Simulation summary

* reaction [Cu(H2O)6]²⁺ + CH4N2O ⇌ [Cu(CH4N2O)(H2O)5]²⁺ + H2O in aqueous solution, ligand, in any protonation state: urea: r²SCAN-D4/SMD//B3LYP-D4 with no outer waters (remark: the same calculation in ωB97M-V/SMD missed its lab check; the method's mean absolute error on like measurements is 8.8 log units) log10 K_assoc at T = 25 °C 3.1
* amine-functionalized monoclinic HfO2(001) bearing 3.8 bridging NH2 and 3.8 bridging OH groups per square nanometer, surface Hf atom (bonded to 5 O and N, and to N of the adsorbate; 1.2 Å below the adsorbate-free surface's top heavy atom) beside intact adsorbed aniline, θ = 0.95 nm⁻²: r²SCAN ΔSCF on r²SCAN+rVV10 geometries (remark: its lab check passed, but had no case like this; the surface is metastable, as it has a lower form; its calibration, in a metal, may not carry over; less sure for a transition metal in a compound) BE(Hf 4f7/2) relative to E_vac of the surface prior to adsorption (single-line experimental calibration) 20.57 eV
* layered hexagonal (held flat) GaN with Lu on 16.7% of the cation sites, clamped to the wurtzite phase's (0001) plane at +2% biaxial strain, one quasi-random Ga40Lu8N48 cell: LDA (remark: not checked against measurements) ΔE vs. wurtzite film 352.1 meV per formula unit
* gas-phase ion-pair formation e⁻ + ScH(OMe)2 → Sc(OMe)2⁺ + H⁻ + e⁻: r²SCAN-D4//ωB97X-D3(BJ) (remark: not checked against measurements) thermochemical threshold E_th(0 K) 7.87 eV
* the reaction CH3O* → HCHO* + H* on Si-terminated tetragonal WSi2(112): harmonic transition-state theory on RPBE//rev-vdW-DF2 log10 of the forward rate constant in s⁻¹ at 200 °C -5.7, log10 of the forward rate constant in s⁻¹ at 300 °C -2.6, log10 of the forward rate constant in s⁻¹ at 400 °C -0.3, base-10 logarithm of the per-site reverse rate constant in s⁻¹ at 300 °C and unit coverages 1.5
* reaction cyclo[CH(SiCl2)CHCHCHCH]* → (Cp)* + SiCl2* on Si-terminated NbSi2(10-12): harmonic transition-state theory on RPBE//rev-vdW-DF2 log10 of the forward rate constant in s⁻¹ at 200 °C 8.5, log10 of the forward rate constant in s⁻¹ at 300 °C 9.5, log10 of the forward rate constant in s⁻¹ at 400 °C 10.2, base-10 logarithm of the per-site reverse rate constant in s⁻¹ at 300 °C and unit coverages 5.0
* clean anatase-TiO2(101) slab, C atom (in C3H9Si; bonded to 3 H and Si; one of 3 alike) of the adsorbed product of the step SiMe3(NMe2) → SiMe3* + NMe2*, θ = 0.86 nm⁻²: r²SCAN ΔSCF on r²SCAN+rVV10 geometries (remark: not checked against measurements; the product may have lower forms) ΔE_B(C 1s) relative to C bound to one Si and 3 H in gaseous (CH3)3SiN(CH3)2 -0.14 eV, C 1s core-level shift in the initial-state approximation, referenced to C bonded to 3 H and Si in gaseous Me3SiNMe2 1.10 eV, final-state (relaxation) part of the C 1s binding-energy shift vs C bound to 3 H and one Si in gaseous (dimethylamino)trimethylsilane -1.24 eV
* gas-phase oxidative addition Rh(C2H4)(acac) + CH3CH2I → Rh(C2H4)(C2H5)(acac)I, acac: acetylacetonate: ωB97M-V//ωB97X-D3(BJ) (remark: this method missed its lab check on transition metals' reaction enthalpies) 298 K reaction enthalpy -138.6 kJ/mol, reaction Gibbs energy Δ_rG at 100 °C and 1 bar -67.6 kJ/mol, reaction Gibbs energy Δ_rG at 200 °C and 1 bar -48.1 kJ/mol, reaction Gibbs energy Δ_rG at 300 °C and 1 bar -28.8 kJ/mol, reaction Gibbs energy Δ_rG at 400 °C and 1 bar -9.5 kJ/mol